Calculated properties

r2SCAN+D3(BJ)-ATM gives Al₂MgSSe₃ (space group Cm, No. 8) an atomic volume of 24.0 Å^3/atom. DFT-LDA gives CaIr₄Y (space group F-43m, No. 216) a N(E) within ~0.4 eV of EF of 0.799 states/eV per atom.